We ran PBE+D3(BJ) on hexagonal InGaSSe (P-6m2, #187) and found that its lowest zone-centre optic mode frequency (negative when imaginary) is 20.11 1/cm.